DFT results

When CoMn$_{3}$N$_{4}$ [#121] is calculated with r²SCAN, the ε$_{2}$^inter(3 eV) is 9.7 and the ε$_{2}$^inter(5 eV) is 5.8. We ran r²SCAN on La3Cu4P4F2 [I4/mmm] and found that its ε$_{2}$^inter(0.5 eV) is 13, its ε$_{2}$^inter(0.75 eV) is 13, its ε$_{2}$^inter(1 eV) is 5.5, its ε$_{2}$^inter(1.25 eV) is 6.9, its ε$_{2}$^inter(1.5 eV) is 10 and its ε$_{2}$^inter(2 eV) is 15.